IrNd$_6$Te$_5$ in #12 was studied in r2SCAN+rVV10, where its elongation of the equilibrium shape equals 1.09, its flatness of the equilibrium shape equals 1.06, its share of the equilibrium shape on its main form of face equals 43 %, its mean surface energy of the equilibrium shape equals 0.75 J/m², its formation energy of a 5 nm particle equals -1.383 eV per atom and its sphericity of the equilibrium shape equals 0.89.
As$_4$MgZn in #22 was studied in r2SCAN, where its shear modulus equals 26 GPa and its Young's modulus equals 65 GPa.
WO$_3$ (tungsten trioxide) in #161 was studied in r2SCAN, where its net magnetic moment equals 0.00 μB/atom.
Fe$_2$Ge$_2$Si in #123 was studied in r2SCAN, where its density equals 7.58 g/cm³, its energy above competing phases equals 158 meV/atom, its cohesive energy equals 4.33 eV/atom and its states at Fermi level equals 0.12 per eV per atom.